Simulation summary

formula & space group & system & method & result & measured \\
\hline
tetragonal W$_5$NiIr$_4$ & P4/m, no. 83 & - & r²SCAN & enthalpy of formation -0.21 eV atom⁻¹ & - \\
orthorhombic CuGe$_2$O$_5$ & Pnma, no. 62 & - & HSE06 & mean atomic volume 15.1 Å^3/atom & - \\
SiI2 & P-3m1 & - & HSE06, on the structure from r2SCAN+rVV10, of the electrons alone, at long wavelengths & Δn (HSE06) 0.698; refractive index n (HSE06) 2.798 & - \\
orthorhombic Cs$_4$NiPdSbP$_3$ & Imm2, no. 44 & - & r²SCAN & magnetic moment 0.00 μB/atom & - \\
rhombohedral CoNi$_4$Be$_8$ & R-3m, no. 166 & - & r²SCAN & enthalpy of formation -0.34 eV atom⁻¹ & - \\
orthorhombic NiZn$_2$ & Pnma, no. 62 & - & r²SCAN & K$_0$ 143 GPa & - \\
monoclinic SnO$_2$ & C2/m, no. 12 & - & r²SCAN & K$_0$ 170 GPa & SnO2 (P42/mnm): bulk modulus 205 GPa \\
orthorhombic MgCoRhS$_4$ & Imma, no. 74 & - & HSE06 & calculated E$_g$^dir 2.18 eV; calculated band-gap energy (incl. SOC) 2.03 eV & - \\
trigonal Mn$_3$Co$_3$Sb$_4$Te$_2$ & P-3m1, no. 164 & - & r²SCAN & mean atomic volume 20.4 Å^3/atom & - \\
monoclinic AuInSiTe$_4$ & C2, no. 5 & - & HSE06 & calculated E$_g$^dir 1.16 eV & - \\
tetragonal SrAg$_2$SiTe$_4$ & I-42m, no. 121 & - & r2SCAN+rVV10 & magnetic moment 0.00 μB/atom & - \\
orthorhombic LiCuSi & Pnma, no. 62 & - & r²SCAN & ρ$_{calc}$ 3.89 g cm⁻³; ΔE vs. competing phases 64 meV/atom; atomisation energy per atom 3.54 eV atom⁻¹; total density of states (TDOS) at E$_F$ 0.23 per eV per atom & - \\
LiNi4O5 & C2/m & - & r²SCAN & ρ$_{calc}$ 6.11 g cm⁻³; ΔE vs. competing phases 4 meV/atom; atomisation energy per atom 4.76 eV atom⁻¹; total density of states (TDOS) at E$_F$ 0.07 per eV per atom & - \\
triclinic Mg$_3$CrV$_2$F$_{12}$ & P-1, no. 2 & - & HSE06 & calculated E$_g$^dir 3.82 eV & - \\
TeSe & C2/m & - & r2SCAN+rVV10 & calculated VBM–CBM gap 0.00 eV & Se0.5Te0.5 (alloy, P3121): optical gap 0.75 eV (approximate, nominal composition, optical absorption) \\
SnICl & P3m1 & - & r²SCAN & enthalpy of formation -0.80 eV atom⁻¹ & - \\
hexagonal Np$_2$Fe$_3$Co & P6$_3$/mmc, no. 194 & - & r²SCAN & maximum atomic magnetic moment μ$_{max}$ 3.72 μB; saturation magnetisation μ_0M_s 0.02 T; spin polarization ratio at the Fermi energy (absolute value) 60 %; energy of the lowest non-ferromagnetic order relative to the ferromagnetic state -207 meV per magnetic atom & - \\
Ba2CuTeO6 & P-1 & temperature: 300 & Boltzmann equation in PET-OMat, on a structure that the potential relaxed and DFT didn't & orientationally averaged κ$_{ph}$ at room temperature from the BTE with MLIP force constants 0.99 W m-1 K-1; κ$_{ph}$ at room temperature along the most thermally conductive direction, from the BTE using a machine learning potential (MLP) 1.14 W m-1 K-1; lattice contribution to the thermal conductivity at room temperature, minimized over direction (Boltzmann equation, ML interatomic potential) 0.81 W m-1 K-1; κ$_L$,max/κ$_L$,min at room temperature (MLIP, BTE) 1.41; isotopically pure mean κ$_L$ at room temperature (MLIP, BTE) 0.99 W m-1 K-1; average fractional linewidth Γ/ω at room temperature from the phonon BTE with an ML potential 5.76 % & - \\
ZnTe & - & - & HSE06 & calculated E$_g$^dir 2.24 eV & band gap 2.26 eV (bulk) \\
orthorhombic ScOBr & Pnma, no. 62 & - & r2SCAN+rVV10 & enthalpy of formation -3.02 eV atom⁻¹ & - \\
trigonal Cs$_2$Sr$_2$SbAsO$_6$ & P-3, no. 147 & - & r²SCAN & calculated E$_g$^dir 3.59 eV & - \\
rhombohedral TaNb$_6$Al (32-51) surface & R-3m, no. 166 & - & r²SCAN & E$_{surf}$ 2.48 J/m^2 & - \\
monoclinic Bi$_2$TiNbO$_7$ & C2, no. 5 & - & r²SCAN & ρ$_{calc}$ 7.48 g cm⁻³; ΔE vs. competing phases 121 meV/atom; atomisation energy per atom 5.48 eV atom⁻¹; total density of states (TDOS) at E$_F$ 0.13 per eV per atom & - \\
CaGa3N3 & R3m & - & r²SCAN & K$_0$ 147 GPa & - \\